Computed values

PBEsol+DMFT gives orthorhombic Mn<sub>3</sub>Al<sub>3</sub>SiGe<sub>2</sub> (space group Amm2) a largest lasting moment of a d shell in the paramagnet of 0.113 μB and a largest instantaneous moment of a d shell of 1.810 μB.

PBEsol+DMFT predicts that hexagonal Ti<sub>2</sub>PtAl<sub>3</sub> (space group P6<sub>3</sub>/mmc) has a largest lasting moment of a d shell in the paramagnet of 0.457 μB, a largest instantaneous moment of a d shell of 1.692 μB and a mass enhancement of the quasiparticles of 1.352.

PBEsol+DMFT predicts that orthorhombic MgCrFe<sub>2</sub>B<sub>4</sub> (space group Pmmm) has a largest lasting moment of a d shell in the paramagnet of 0.684 μB, a largest instantaneous moment of a d shell of 1.838 μB and a mass enhancement of the quasiparticles of 1.936.

PBEsol+DMFT gives tetragonal Co<sub>4</sub>Ga (space group I4/m) a largest lasting moment of a d shell in the paramagnet of 0.559 μB, a largest instantaneous moment of a d shell of 1.529 μB and a mass enhancement of the quasiparticles of 1.938.

PBEsol+DMFT predicts that tetragonal Ta<sub>3</sub>MnFe<sub>2</sub> (space group P4/mmm) has a largest lasting moment of a d shell in the paramagnet of 0.777 μB, a largest instantaneous moment of a d shell of 1.823 μB and a mass enhancement of the quasiparticles of 2.014.

PBEsol+DMFT gives tetragonal MnAl<sub>2</sub> (space group P4/mmm) (cell parameters taken from MnGa<sub>2</sub>) a largest lasting moment of a d shell in the paramagnet of 1.269 μB, a largest instantaneous moment of a d shell of 2.260 μB and a mass enhancement of the quasiparticles of 2.755.

PBEsol+DMFT predicts that tetragonal Ni<sub>9</sub>GeSb<sub>2</sub> (space group P4/mmm) has a largest lasting moment of a d shell in the paramagnet of 0.097 μB, a largest instantaneous moment of a d shell of 1.014 μB and a mass enhancement of the quasiparticles of 1.448.

PBEsol+DMFT predicts that orthorhombic Fe<sub>2</sub>B<sub>3</sub> (space group Cmcm) has a largest lasting moment of a d shell in the paramagnet of 0.930 μB, a largest instantaneous moment of a d shell of 1.901 μB and a mass enhancement of the quasiparticles of 2.264.

PBEsol+DMFT gives trigonal SrMnF<sub>6</sub> (space group P312) a largest lasting moment of a d shell in the paramagnet of 2.957 μB and a largest instantaneous moment of a d shell of 3.109 μB.

PBEsol+DMFT predicts that HfV2C2 (space group P3m1) (on the lattice of HfTi2C2) has a largest lasting moment of a d shell in the paramagnet of 0.618 μB, a largest instantaneous moment of a d shell of 1.898 μB and a mass enhancement of the quasiparticles of 1.515.

PBEsol+DMFT gives TiCuAl2 (space group P4/mmm) a largest lasting moment of a d shell in the paramagnet of 0.215 μB, a largest instantaneous moment of a d shell of 1.637 μB and a mass enhancement of the quasiparticles of 1.171.

PBEsol+DMFT predicts that tetragonal MnFe<sub>4</sub>Pt<sub>4</sub>Ni (space group P4mm) has a largest lasting moment of a d shell in the paramagnet of 3.571 μB and a largest instantaneous moment of a d shell of 3.728 μB.

PBEsol+DMFT predicts that tetragonal MnCo<sub>3</sub>Ga<sub>4</sub> (space group P4/mmm) has a largest lasting moment of a d shell in the paramagnet of 2.377 μB and a largest instantaneous moment of a d shell of 2.864 μB.

PBEsol+DMFT predicts that Sc3Co2Zn (space group P4/mmm) (remark: not the ground state) has a largest lasting moment of a d shell in the paramagnet of 0.228 μB, a largest instantaneous moment of a d shell of 1.431 μB and a mass enhancement of the quasiparticles of 1.343.

PBEsol+DMFT predicts that cubic WAgCoCu (space group F-43m) has a largest lasting moment of a d shell in the paramagnet of 0.626 μB, a largest instantaneous moment of a d shell of 1.542 μB and a mass enhancement of the quasiparticles of 1.582.

PBEsol+DMFT predicts that Mn2SiGe (space group P21) (+1.6% biaxial strain in the (001) plane, other dimensions held) has a largest lasting moment of a d shell in the paramagnet of 0.986 μB, a largest instantaneous moment of a d shell of 2.131 μB and a mass enhancement of the quasiparticles of 2.187.

PBEsol+DMFT predicts that rhombohedral Zr<sub>2</sub>IrCo (space group R-3m) (applied [110]–[001] shear of +0.75%) has a largest lasting moment of a d shell in the paramagnet of 0.722 μB, a largest instantaneous moment of a d shell of 1.525 μB and a mass enhancement of the quasiparticles of 1.711.

PBEsol+DMFT predicts that HfMoW2Si4 (space group Pmmm) has a largest lasting moment of a d shell in the paramagnet of 0.101 μB, a largest instantaneous moment of a d shell of 1.712 μB and a mass enhancement of the quasiparticles of 1.029.

PBEsol+DMFT predicts that orthorhombic MnPt<sub>7</sub> (space group Cmmm) (-1.5% equibiaxial strain in (001)) has a largest lasting moment of a d shell in the paramagnet of 3.881 μB and a largest instantaneous moment of a d shell of 3.996 μB.

PBEsol+DMFT predicts that trigonal NbVI<sub>6</sub> (space group P-31m) (+1.5% strain along [11-20], no Poisson relaxation) has a largest lasting moment of a d shell in the paramagnet of 2.852 μB and a largest instantaneous moment of a d shell of 3.049 μB.

PBEsol+DMFT gives VGa4 (space group Im-3m) a largest lasting moment of a d shell in the paramagnet of 0.483 μB, a largest instantaneous moment of a d shell of 1.848 μB and a mass enhancement of the quasiparticles of 1.347.

PBEsol+DMFT predicts that monoclinic RhSbSe<sub>4</sub> (space group C2/m) has a largest lasting moment of a d shell in the paramagnet of 0.000 μB and a largest instantaneous moment of a d shell of 1.223 μB.

PBEsol+DMFT gives GeTiSe3 (space group R-3) (at 4.5 GPa) a largest lasting moment of a d shell in the paramagnet of 0.355 μB, a largest instantaneous moment of a d shell of 1.555 μB and a mass enhancement of the quasiparticles of 1.379.

PBEsol+DMFT gives hexagonal V<sub>3</sub>N (space group P-6m2) a largest lasting moment of a d shell in the paramagnet of 0.381 μB, a largest instantaneous moment of a d shell of 1.977 μB and a mass enhancement of the quasiparticles of 1.368.